First-principles data

gas-phase reaction TiBr4 + HCl → TiBr3Cl + HBr by ωB97X-D3(BJ) → length of the first reactant's titanium–bromine bond undergoing reaction 2.30 angstrom, Ti-Br Mayer BO (reacting bond, reactant 1) 1.24, Hirshfeld charge q_Ti in reactant 1 0.30 e, bond distance d(H–Cl) (reactant 2, reacting bond) 1.28 angstrom, MBO of the reacting H–Cl bond in reactant 2 0.99